Calculated properties

ωB97M-V//ωB97X-D3(BJ) run on the gas-phase dissociation LaH2(NH2) → LaH2 + NH2 (remark: not checked against measurements) finished: bond dissociation energy at 0 K = 4.27 eV
HSE06 on r2SCAN geometries run on amorphous oxide with a metal composition of In:Ga:Zn = 2:1:2, O atom (bonded to 2 In and 2 Zn; 3.43 Å from the defect) at interstitial H (charge -1; as a hydroxyl; nearest metals Zn at 2.5 Å, In at 2.6 Å, Ga at 2.6 Å, Zn at 2.6 Å and Zn at 2.7 Å) (remark: such values missed their lab check; a learned potential made the glass; it may ionize in a larger cell; metals trap two of the electrons, and in HSE06 such forms are almost never as stable as charge +1) finished: quadrupole coupling C_Q of ¹⁷O = 3.47 MHz
PBEsol ΔSCF on r2SCAN+rVV10 geometries run on bare anatase TiO2(101), surface O atom (bonded to 2 Ti, and to Mo of the adsorbate; level with the adsorbate-free surface's top heavy atom) beside intact adsorbed MoO2Cl2, coverage 0.86 per nm² (remark: its lab check passed, but had no case like this; partly dissociated, with a bond stretched by over 18%) finished: core-level O 1s binding energy (from the vacuum level of the adsorbate-free surface, calibrated to one measured line) = 536.30 eV, core-level O 1s binding-energy shift (relative to the substrate's own line) = 0.63 eV
HSE06 run on zinc-blende SiGe in F-43m, Cr on Si's site, an ordered alloy, net spin 2 μB at charge 0 and 3 μB at charge -1 (remark: may be a broken-symmetry spin state; such barriers missed their lab check, and real ones can be far lower) finished: Marcus capture barrier (electron capture at charge 0) = 0.19 eV, Marcus capture barrier (hole capture at charge -1) = 0.46 eV
one-shot HSE06 on r2SCAN+rVV10 orbitals and geometries run on a free-standing (110) film of 4 cation layers cut from non-polar orthorhombic (Pbcn) ZrO2, indexed on a 5.0 × 5.6 × 5.2 Å cell, bare (remark: not checked against measurements; the Pbcn crystal isn't quite a minimum; it may have no barrier to the lower form; only metastable; the k-mesh can miss a band edge) finished: electron affinity (from the bulk band edge, mean of both faces) = 1.02 eV
harmonic transition-state theory on r2SCAN+rVV10//rev-vdW-DF2 run on the reaction SiH2Cl* → SiHCl* + H* on Cu(111) (remark: the same calculation in rev-vdW-DF2 missed its lab check on barriers) finished: log10 of the forward rate constant in s⁻¹ (200 °C) = 10.5, log10 of the forward rate constant in s⁻¹ (300 °C) = 11.0, log10 of the forward rate constant in s⁻¹ (400 °C) = 11.4, log10 of the backward rate constant in s⁻¹ (300 °C, per site at unit coverages) = 11.1
r2SCAN+rVV10 run on AlCl3 on Ge(111) terminated by one Cl atom per surface Ge atom, coverage 0.80 per nm², intact (remark: not checked against measurements) finished: adsorption energy (against half a free Al2Cl6 molecule) = 0.35 eV
GGA-PBEsol run on wurtzite polymorph of ZnO, (0001) film at -3% biaxial strain, uniform polarization reversal through the layered hexagonal structure finished: spontaneous polarization (half the charge switched along c) = 99.0 μC/cm²
r2SCAN+rVV10 run on ZrO2 in the antipolar Pbca structure with a cation-site Ti doping level of 6.25%, clamped to the polar phase's (111) plane at +3% biaxial strain, in its own lowest orientation, one quasi-random Zr30Ti2O64 cell finished: mean Bader charge of Ti = 2.35 e, mean Bader charge of Zr = 2.69 e, mean Bader charge of O = -1.33 e
HSE06 run on wurtzite AlN in P63mc, As on Al's site, charge +1, spin 1/2, about Cs symmetry, nucleus: N with 3 Al at 1.90 to 1.94 Å and 1 As at 1.94 Å, 3.32 Å from the atom with the most spin, mean of 2 alike (remark: this charge is never the stable one) finished: principal ¹⁴N hyperfine value (smallest in size) = 49.0 MHz, principal ¹⁴N hyperfine value (middle in size) = 49.2 MHz, principal ¹⁴N hyperfine value (largest in size) = 72.4 MHz, core-polarization part of the isotropic ¹⁴N hyperfine coupling = -6.70 MHz
scalar-relativistic r2SCAN run on a free neutral Cr atom, lowest spin-unrestricted state found finished: net number of unpaired spins = 6, highest occupied orbital energy = -3.82 eV
LC-ωPBE-D3(BJ)/SMD//B3LYP-D4 run on water-induced Si–Si backbond rupture in an aqueous medium at a Si(100) site modeled as SiHF-Si on an edge of a Si10 cage with H termination, 3 further explicit waters, in pure water, associative path (remark: this method missed its lab check) finished: Gibbs energy of the reactant complex relative to the separated reactants (25 °C) = 23.6 kJ/mol, Gibbs energy of the first transition state relative to the separated reactants (Si-O forms and 2 H transfers, 25 °C) = 61.9 kJ/mol, Gibbs energy of the first intermediate relative to the separated reactants (adduct, 25 °C) = 59.4 kJ/mol, Gibbs energy of the second transition state relative to the separated reactants (Si-Si breaks, 25 °C) = 91.5 kJ/mol, Gibbs energy of the second intermediate relative to the separated reactants (with the bond broken and a new group on the center, 25 °C) = 83.2 kJ/mol, Gibbs energy of the third transition state relative to the separated reactants (2 H transfers, 25 °C) = 83.8 kJ/mol
r²SCAN run on the Σ43 (335)[1-10] symmetric tilt grain boundary in diamond-cubic C (remark: not checked against measurements) finished: work of separation = 7.75 J/m²
r2SCAN on HSE06 geometries run on GaP, native gallium interstitial, charge 0, spin 1/2, about Cs symmetry, nucleus: P with 5 Ga at 2.37 to 2.62 Å, 2.43 Å from the atom with the most spin, mean of 2 alike (remark: this charge is never the stable one; the state is in doubt) finished: net spin on the atom (in its Voronoi cell) = 0.039 electrons
HSE06 (partly with r2SCAN force constants) + T-matrix and Boltzmann transport run on cubic BAs in F-43m, No. 216, yttrium-for-boron substitution, neutral, Y relaxed off the site, like an interstitial beside a vacancy, 1e20 defects/cm³ (remark: the same calculation in r2SCAN missed its lab check; from a small supercell, whose images affect the defect strongly) finished: mean phonon-defect scattering rate from the force-constant change alone (1.5 THz) = 1.0 ns⁻¹, mean phonon-defect scattering rate from the force-constant change alone (2 THz) = 3.8 ns⁻¹, mean phonon-defect scattering rate from the force-constant change alone (3 THz) = 150 ns⁻¹, mean phonon-defect scattering rate from the force-constant change alone (4 THz) = 130 ns⁻¹, mean phonon-defect scattering rate from the force-constant change alone (6 THz) = 91 ns⁻¹, mean phonon-defect scattering rate from the force-constant change alone (8 THz) = 89 ns⁻¹
r2SCAN with HSE06 band edges run on α-Ga2O3 in R-3c, No. 167, gold-for-gallium substitution, in the growth that favours it most, with chemical potentials relative to the elements of 0 eV for Au and -3.53 eV for Ga (remark: not checked against measurements) finished: formation energy with Fermi level at valence band top (charge +2) = -1.00 eV, formation energy with Fermi level at valence band top (charge +1) = 0.99 eV, formation energy with Fermi level at valence band top (charge 0) = 3.46 eV, formation energy with Fermi level at valence band top (charge -1) = 6.88 eV, formation energy with Fermi level at valence band top (charge -2) = 10.56 eV, formation energy with Fermi level in mid gap = 3.31 eV
RPBE//r2SCAN+rVV10 run on F/Si(100)-(2×1) with F-Si-Si-F dimers, etch step (*Si)2(*SiF)SiF + HCl(g) → (*Si)2SiClF + *SiHF (HCl breaking the Si-Si dimer bond), 1.18 nm² cell (remark: r2SCAN+rVV10 missed its lab check on barriers) finished: activation barrier (from the adsorbed state) = 1.53 eV, transition-state energy (relative to the separated reactants) = 1.69 eV, reverse barrier = 2.06 eV, overall barrier (largest rise from any state to a later one) = 1.69 eV
HSE06 ΔSCF on r2SCAN geometries run on 4H-SiC in P63mc, No. 186, nitrogen at an interstitial site adjacent to oxygen at an interstitial site, 4H polytype, charge -1, on the C site with 4 Si at 1.88 to 1.90 Å, atom: O with 1 C at 1.44 Å and 3 Si at 1.84 to 2.00 Å, part of the defect (remark: such values missed their lab check) finished: core-level O 1s binding-energy shift (relative to O on C's site at charge +2) = -3.39 eV
HSE06 + Boltzmann transport with a constant mean free path run on tetragonal YCuSb2 in P4/nmm, No. 129, r2SCAN structure (remark: not checked against measurements) finished: transverse orbital magnetoresistance Δρ/ρ (averaged over three axes, with field times mean free path at 100 T nm) = 2.1 %, transverse orbital magnetoresistance Δρ/ρ (averaged over three axes, with field times mean free path at 1000 T nm) = 61 %, longitudinal orbital magnetoresistance Δρ/ρ (averaged over three axes, with field times mean free path at 100 T nm) = 1.5 %, longitudinal orbital magnetoresistance Δρ/ρ (averaged over three axes, with field times mean free path at 1000 T nm) = 29 %
r2SCAN-D4//ωB97X-D3(BJ) run on gaseous OsS, name: osmium monosulfide (remark: the triplet is spin-contaminated, so the true gap may differ much) finished: electronic energy of the triplet relative to the quintet = 0.11 eV
RPBE run on fcc-Rh bicrystal with interstitial O at the asymmetric Σ27 (1 -4 1)/(-11 -4 5) interface, 35.4° misorientation, site ranked 75 of 146 from the most stable by a learned potential, 1.09 solute atoms per nm² (remark: not checked against measurements) finished: segregation energy from its most stable site in bulk Rh (negative if bound) = -0.75 eV
r²SCAN run on O vacancy holding one H in amorphous In-Zn oxide (In:Zn = 1:3), Fermi level at the conduction band minimum, against ½O2 and ½H2 (remark: a learned potential made the glass; not checked against measurements; some of its traps are shallow in r2SCAN, and may ionise in a larger cell) finished: standard deviation over sites of the formation energy (charge -1) = 0.40 eV
r2SCAN+rVV10 run on initially bare β-Si3N4(10-10), after adsorbing 13.6 Cl per nm², 1.32 nm² cell (remark: a rebuilt layer, which a real surface needn't reach) finished: mean Bader charge before the modification (lifted surface Si bonded to 3 Cl of the added atoms) = 3.20 e, mean Bader charge after the modification (lifted surface Si bonded to 3 Cl of the added atoms) = 3.08 e, mean length of the intact back bonds to N before the modification (lifted surface Si bonded to 3 Cl of the added atoms) = 1.619 Å, mean length of the intact back bonds to N after the modification (lifted surface Si bonded to 3 Cl of the added atoms) = 1.751 Å
transition-state theory on HSE06-D3(BJ)//r2SCAN+rVV10 run on amorphous HfO2 with 6.7 OH per 100 Å² of surface, Hf(NO3)4 adsorbed, 1.19 nm² cell (remark: not checked against measurements; a lower, reacted state exists; one patch of a glass that a learned potential made) finished: Arrhenius activation energy of molecular desorption (250 °C) = 2.36 eV, log10 of the rate constant of molecular desorption in s⁻¹ (150 °C) = -7.5, log10 of the rate constant of molecular desorption in s⁻¹ (250 °C) = -2.1, log10 of the rate constant of molecular desorption in s⁻¹ (350 °C) = 1.5, log10 of the rate constant of molecular desorption in s⁻¹ (450 °C) = 4.2